Formula & Space group & System & Theory & Remark & Result \\
\hline
monoclinic IrNi₃Si₄ & Pm & - & PET-OMat-S (machine-learned potential) & - & lowest q = 0 optical phonon frequency ν_opt (minus sign if imaginary) 121.5 cm-1 \\
KLiSe & P4/nmm & - & DFT (PBEsol) & - & lowest q = 0 optical phonon frequency ν_opt (minus sign if imaginary) 91.35 cm-1; one-third of the trace of the high-frequency dielectric tensor 4.124; zero-frequency electronic refractive index (directional average) 2.031; birefringence Δn (n_e − n_o) -0.052 \\
sulvanite copper niobium sulfide & - & uniaxial [001] strain of +2%, laterally clamped & DFT (PBEsol) & - & lowest q = 0 optical phonon frequency ν_opt (minus sign if imaginary) 89.62 cm-1 \\
tetragonal PtHg₂ & P4/mmm & -3% uniaxial deformation along [110] & DFT (PBEsol) & - & lowest q = 0 optical phonon frequency ν_opt (minus sign if imaginary) 49.43 cm-1 \\
tetragonal CuSe₃ & P4/mmm & - & PBE+D3(BJ) & - & lowest q = 0 optical phonon frequency ν_opt (minus sign if imaginary) 11.11 cm-1 \\
tetragonal La₂ScAlO₆ & P4/mmm & at 5 GPa & PET-MAD-S 1.6 (machine-learned potential) & - & lowest q = 0 optical phonon frequency ν_opt (minus sign if imaginary) -43.51 cm-1 \\
zinc-blende AlP & F-43m & +2.4% biaxial strain in the (110) plane, other dimensions held & GFN1-xTB (tight binding) & - & lowest q = 0 optical phonon frequency ν_opt (minus sign if imaginary) 331.3 cm-1 \\
orthorhombic Pb₂SiC & Pmm2 & - & PET-MAD-S 1.6 (machine-learned potential) & - & lowest q = 0 optical phonon frequency ν_opt (minus sign if imaginary) 39.18 cm-1 \\
IrCoNiSi6 & P3m1 & - & MACE-MPA-0 (machine-learned potential) & - & lowest q = 0 optical phonon frequency ν_opt (minus sign if imaginary) 64.65 cm-1 \\
trigonal platinum disulfide & P3̄m1 & uniaxial [11̄00] strain of +1.6%, laterally clamped & PET-MAD-S 1.6+D3(BJ) (machine-learned potential) & doubtful: it relaxed to a cell whose proportions differ from the given one's by over 8% & lowest q = 0 optical phonon frequency ν_opt (minus sign if imaginary) 298.3 cm-1 \\
trigonal Mg₃SSeTe & P3m1 & - & SevenNet-0 (machine-learned potential) & - & lowest q = 0 optical phonon frequency ν_opt (minus sign if imaginary) 49.08 cm-1 \\
Ge5Si3 & P3m1 & - & DFT (PBE) & - & lowest q = 0 optical phonon frequency ν_opt (minus sign if imaginary) 56.41 cm-1 \\
geikielite (magnesium titanate) & R3̄ & at 10 GPa & r2SCAN meta-GGA & - & lowest q = 0 optical phonon frequency ν_opt (minus sign if imaginary) 242.7 cm-1 \\
monoclinic Cd₂Ti₂P₃Cl₃ & C2/m & - & PBE+D3(BJ) & - & lowest q = 0 optical phonon frequency ν_opt (minus sign if imaginary) -75.98 cm-1 \\
trigonal Ga₂AlP₃ & P3m1 & +1% (0001) biaxial strain & CHGNet 0.3.0 (machine-learned potential) & - & lowest q = 0 optical phonon frequency ν_opt (minus sign if imaginary) 44.05 cm-1 \\
monoclinic In₃Cu₅O₄ & C2 & - & DFT (PBEsol) & - & lowest q = 0 optical phonon frequency ν_opt (minus sign if imaginary) 23.92 cm-1 \\
tetragonal SrMgBr₄ & P4/mmm & - & DFT (PBEsol) & doubtful & lowest q = 0 optical phonon frequency ν_opt (minus sign if imaginary) -57.16 cm-1 \\
germanium selenide & - & sheet, under an in-plane biaxial strain of +1% & DFT (PBEsol) & - & lowest q = 0 optical phonon frequency ν_opt (minus sign if imaginary) 70.36 cm-1 \\
trigonal Al₃PAsSb & P3m1 & - & DFT (PBEsol) & - & lowest q = 0 optical phonon frequency ν_opt (minus sign if imaginary) 51.54 cm-1 \\
monoclinic Pt₃Ag₅ & Pm & - & EAM (force field) & - & lowest q = 0 optical phonon frequency ν_opt (minus sign if imaginary) 58.51 cm-1 \\
ScGaO3 & R32 & - & DFT (PBE) & - & lowest q = 0 optical phonon frequency ν_opt (minus sign if imaginary) 158.8 cm-1; one-third of the trace of the high-frequency dielectric tensor 4.662; zero-frequency electronic refractive index (directional average) 2.159; birefringence Δn (n_e − n_o) -0.074 \\
wurtzite AlN & P63mc & on the lattice of GaN & DFT (PBE) & - & lowest q = 0 optical phonon frequency ν_opt (minus sign if imaginary) 234.3 cm-1 \\
Mg2ZnO3 & P-3m1 & - & DFT (PBEsol) & - & lowest q = 0 optical phonon frequency ν_opt (minus sign if imaginary) 107.8 cm-1; one-third of the trace of the high-frequency dielectric tensor 3.518; zero-frequency electronic refractive index (directional average) 1.876; birefringence Δn (n_e − n_o) 0.002 \\
GaAlP2 & R3m & +2.4% shear strain between [0001] and [1-100] & DFT (PBEsol) & - & lowest q = 0 optical phonon frequency ν_opt (minus sign if imaginary) 77.58 cm-1 \\